compound & symmetry & case & theory & remark & result \\
\hline
amorphous InGaZnO4 & - & O atom (bonded to 1 In, 1 Ga and 2 Zn; 3.72 Å from the defect) at an O vacancy holding one H (charge -1; as H on metal; the missing O was bonded to 1 In, 1 Ga and 2 Zn; nearest metals Zn at 1.9 Å, Zn at 2.1 Å, In at 2.7 Å, Ga at 2.7 Å and Zn at 3.1 Å) & HSE06 on r2SCAN geometries & such values missed their lab check; a learned potential made the glass; metals trap two of the electrons, and in HSE06 such forms are almost never as stable as charge +1 & C_Q (e²qQ/h) of ¹⁷O 2.88 MHz \\
a vacancy of O at the 180° domain wall on (010) in polar orthorhombic (Pca21) HfO2 & - & with the tetragonal pattern reversed and the polar layers in register, which is locally Pbca, charge +2, defect at (0.25, 0.25, 0.25) of the non-polar parent's cell, 4-fold O site, one defect per 53 Å² of wall, wall moving with oxygen staying in its cation tetrahedron & r2SCAN+rVV10 & not checked against measurements; a lower path may be missing; a lower form on the path isn't counted; a well on the path isn't counted; uncorrected for its images' field, which can attract the wall & domain-wall step barrier through the defect, easier direction 1.424 eV; energy barrier for the domain wall to step through the defect in the harder direction 1.450 eV \\
reaction CH3C(CH3)CHC(CH3)CH3* → Hdmpd* + H* on Ru(10-15) & - & Hdmpd: 2,4-dimethyl-1,3-pentadiene & harmonic transition-state theory on optB88-vdW//rev-vdW-DF2 & the same calculation in rev-vdW-DF2 missed its lab check on barriers & log10 k_fwd (s⁻¹) at 200 °C 11.0; log10 k_fwd (s⁻¹) at 300 °C 11.3; log10 k_fwd (s⁻¹) at 400 °C 11.5; log10 k_b (s⁻¹ per site, unit coverages) at 300 °C 5.5 \\
amorphous SiO2 with 4.1 OH per nm² & - & reaction O-[C3H9Si]* + MoO2Br2 → O-MoO2Br* + [C3H9Si]Br at a full inhibitor layer of (dimethylamino)trimethylsilane (bound by SiMe3(NMe2) + H* → SiC3H9* + C2H7N; 2.8 per nm²), less one molecule per cell,, 1.45 nm² cell, gas at 10 Pa & transition-state theory on optB88-vdW//r2SCAN+rVV10 & not checked against measurements; one patch of a glass that a learned potential made; the slab has a lower form; with estimated vibrations & log10 of the net rate per site in s⁻¹ at 250 °C, for this reaction in the absence of competing ones -10.5; log10 of the net rate per site in s⁻¹ at 400 °C, for this reaction in the absence of competing ones -8.3; log10 of the net rate per site in s⁻¹ at 550 °C, for this reaction in the absence of competing ones -6.8 \\
clean Si(100)-p(2×2) with buckled dimers & - & Si atom (in SiH3; bonded to 3 H, and to Si of the surface; one of 2 alike) of reacted Si2H6 (split into 2 × SiH3 (on Si)), adsorption density 0.85 nm⁻² & r2SCAN on r2SCAN+rVV10 geometries & other products may be lower & net Bader charge of the silicon atom in the ground state 2.04 e; Bader charge on Si in the core-hole state, including the charge of the hole 0.82 e; Bader electron gain ΔN of the adsorbate in response to core ionization (overestimates the transferred charge) 0.91; initial-state ΔBE(Si 2p3/2) range across like atoms (max − min) 0.22 eV \\
LuRu & Pm-3m & - & HSE06 & not checked against measurements & ρλ at constant λ 7.69 ×10⁻¹⁶ Ω m² \\
NHN* → NH* + N* on Mo(111) & - & - & rev-vdW-DF2 & not checked against measurements & reaction energy with each species adsorbed separately -1.97 eV \\